Compound; System; Method; Remark; IR int. loss (normalized per cell, height-matched single line) [km/mol]
Q³ α-cristobalite SiO2(101) surface (4.9 SiOH nm⁻²); "loss peak (mostly the O-H stretch of OH bonded to Zr; the lower in wavenumber of 2 such) in the infrared difference spectrum (after less before, reacting groups only, field normal to the surface, 20 cm-1 line width) of the step Zr-O-H* + HfCl4 → Zr-O-HfCl3* + HCl (earlier: ZrCl4 binds at O-H and loses Cl as HCl, then H2O replaces the grafted group's Cl with OH, releasing HCl (three times)), supercell cross-section 1.6 nm²"; r²SCAN+rVV10; "not checked against measurements; the product may have lower forms"; 19
β-Si3N4(0001) with NH2 and NH coverages of 6.0 and 6.0 nm⁻²; loss peak (mostly the N-H stretch of hydrogen-bonded NH2 bonded to Si) in the infrared difference spectrum (after less before, reacting groups only, field normal to the surface, 20 cm-1 line width) of the step N-HfCl(NH2)2* + NH3 → N-Hf(NH2)3* + HCl (earlier: HfCl4 binds at N-H and loses Cl as HCl, then NH3 replaces the grafted group's Cl with NH2, releasing HCl (twice)), supercell cross-section 1.5 nm²; r²SCAN+rVV10; "not checked against measurements; the product may have lower forms"; 24